| Crystal | Symmetry | System | Theory | Remark | Result |
|---|---|---|---|---|---|
| C2H6Zn | P21/c, no. 14 | - | DFT (LDA) | doubtful | orientationally averaged effective hole mass (harmonic average) 2.034 mₑ |
| Ca5TaSb3O15 | P3m1 | - | TPSSh | - | calculated band gap 2.69 eV |
| LiTiCoSn | F-43m | - | DFT-PBEsol | - | volume 13.7 Å³ per atom |
| C18H12 | C2/c, no. 15 | at 1.5 GPa | r2SCAN+D3(BJ) | - | orientationally averaged effective hole mass (harmonic average) 1.623 mₑ |
| In3Y9O2 | P-3m1, no. 164 | - | MACE-MPA-0 (machine-learned potential) | - | volume 24.6 Å³ per atom |
| Nb2Ba4O9 | P63/m, no. 176 | - | DFT-HSE06 | - | E_form -3.04 eV per atom |
| RbIBr2 | R-3m, no. 166 | +2.4% uniaxial strain along [0001] | DFT (LDA) | - | volume 48.8 Å³ per atom |
| MoFeO4Cl | P4/nmm, no. 129 | - | DFT (LDA) | doubtful: it includes the strain energy of another functional's geometry | E_form -1.67 eV per atom |
| C2N2 | Pbca, no. 61 | +1% biaxial strain in the (001) plane | evGW@r2SCAN | - | calculated smallest valence-to-conduction band gap at the same k-point 10.04 eV |
| PtRh2Mo | Pmm2, no. 25 | - | DFT (LDA) | - | volume 14.0 Å³ per atom |
| CdTeMoO6 | P-421m, no. 113 | +2% uniaxial strain along [110] | r2SCAN+rVV10 | - | strain energy 2.024 meV atom⁻¹; axial stress under uniaxial loading (tensile positive) 2.324 GPa |
| AgRu5Ta4 | C2/m, no. 12 | - | DFT-r2SCAN | - | volume 15.7 Å³ per atom |
| alpha-Mg | - | +1% biaxial strain in the (0001) plane | TPSS | doubtful: the k-mesh, or the interpolation on it, may be too coarse | strain energy 0.816 meV atom⁻¹; average in-plane normal stress (+ tensile, − compressive) 0.687 GPa |
| PbMgSn2S4 | Cmmm | on the lattice of PbMgSn2Se4 | DFT-PBEsol | - | bulk modulus K 38 GPa |
| CdAg2Br2I2 | P1, no. 1 | - | r2SCAN+SOC | - | average electron effective mass 0.28 mₑ |
| ZnCu2SiS3Te | P1, no. 1 | - | DFT-PBEsol | - | orientationally averaged effective hole mass (harmonic average) 0.433 mₑ; ΔE relative to the Cm ordered structure (50% unlike pairs) 7.637 meV atom⁻¹ |
| Zr5C4O | R-3m | - | SevenNet-l3i5 (machine-learned potential) | - | Hill-averaged shear modulus GH 101.7 GPa; Young's modulus (Voigt–Reuss–Hill average) 263.7 GPa; elastic constant C11 365.4 GPa; elastic constant C12 142.6 GPa; elastic constant C13 142.9 GPa; elastic constant C33 355.9 GPa |
| IrGe | Pnma | - | DFT-PBEsol | - | density of states within about 0.2 eV of the Fermi energy 0.572 states/eV per atom |
| Ga3B3P2Sb4 | Cm | - | PET-OMAD-S (machine-learned potential) | - | Debye characteristic temperature from elastic data 375.1 K |
| LiCsTeSe | P3m1, no. 156 | - | MS1 | - | orientationally averaged effective hole mass (harmonic average) 1.417 mₑ |
| RaMnSeO6 | P312 | at 6 GPa | BEEF-vdW | - | calculated band gap 0.75 eV |
| Sn4AgAu2 | R-3m, no. 166 | - | DFT (LDA) | - | density of states within about 0.2 eV of the Fermi energy 0.410 states/eV per atom |
| HfLu2MgO6 | R3, no. 146 | - | DFT-r2SCAN | - | calculated smallest valence-to-conduction band gap at the same k-point 5.218 eV |
| SnCoRu2 | F-43m, no. 216 | on the lattice of Fe2CoSn | DFT-PBEsol | doubtful | spin polarization near the Fermi level -22.40 % |